Si adatom on the Si-terminated (10-10) surface of C40 NbSi2, surface atoms displaced to the lowest-energy structure found in the as-cut cell; DFT-PBEsol (remark: not checked against measurements); effective formation energy (against the bulk, stoichiometric crystal at 300 °C): 0.11 eV
Al adatom on Al-terminated D513 Ni2Al3(0001), bulk-terminated, minimum-surface-energy termination; DFT-r2SCAN (remark: not checked against measurements; uses lower magnetic states in which it wasn't relaxed; this ideal face wouldn't be stable in equilibrium); effective formation energy (against the bulk, stoichiometric crystal at 300 °C): -0.09 eV